First-principles data

1. ordered Ba0.5Ca0.5Si2 [P6/mmm]: PET-OMat-S (machine-learned potential) cell volume per atom 23.1 Å³ per atom
2. SiH3BrClF [Pnma]: r2SCAN+rVV10 (remark: doubtful) electron band mass 3.44 m_e